r²SCAN gives AgPt₃ (space group Cmmm, orthorhombic) a real permittivity ε′ at 633 nm of -17 and an imaginary part of the dielectric function at 633 nm of 17.
r²SCAN predicts that IrCo (space group P6̄m2, hexagonal) has a real permittivity ε′ at 633 nm of -9.0 and an imaginary part of the dielectric function at 633 nm of 41.
r²SCAN gives Pd₆GeBi₂ (space group Immm, orthorhombic) a real permittivity ε′ at 633 nm of -7.4 and an imaginary part of the dielectric function at 633 nm of 16.
r²SCAN gives Zn₂AuPt (space group I4/mmm, tetragonal) a real permittivity ε′ at 633 nm of -9.2 and an imaginary part of the dielectric function at 633 nm of 8.3.
r²SCAN gives Ir₃SrGe₇ (space group R3̄c, rhombohedral) a real permittivity ε′ at 633 nm of 15 and an imaginary part of the dielectric function at 633 nm of 20.
r²SCAN predicts that RuVNb (space group P4/nmm, tetragonal) has a real permittivity ε′ at 633 nm of 12 and an imaginary part of the dielectric function at 633 nm of 30.
r²SCAN gives AgAl8 (space group I4/mmm) a real permittivity ε′ at 633 nm of -39 and an imaginary part of the dielectric function at 633 nm of 30.
r²SCAN gives AlNi₆La₁₂ (space group Im3̄, cubic) a real permittivity ε′ at 633 nm of -6.7 and an imaginary part of the dielectric function at 633 nm of 17.
r²SCAN gives CuIrB (space group Fdd2, orthorhombic) a real permittivity ε′ at 633 nm of 5.0 and an imaginary part of the dielectric function at 633 nm of 19.
r²SCAN predicts that SnAu₄Sr₂Si₃ (space group P4̄m2, tetragonal) has a real permittivity ε′ at 633 nm of -3.7 and an imaginary part of the dielectric function at 633 nm of 11.
r²SCAN gives Ir₂MgB₂ (space group I4/mmm, tetragonal) a real permittivity ε′ at 633 nm of 19 and an imaginary part of the dielectric function at 633 nm of 18.
r²SCAN gives Ni₂La₂Si (space group Immm, orthorhombic) a real permittivity ε′ at 633 nm of -1.2 and an imaginary part of the dielectric function at 633 nm of 22.